formula  case  functional  remark  length of the shortest adsorbate-to-surface O-Si bond [Å]  d_min(H···O) of O-H···O hydrogen bonds, adsorbate H to acceptor [Å]  maximum adsorption-induced O–H bond length change [Å]
OH adsorbed on Si(111), with one OH on each top Si atom  molecularly adsorbed at 0.87 per nm²  r2SCAN+rVV10  an idealized termination; a bond of the surface opens  1.67  1.77  0.005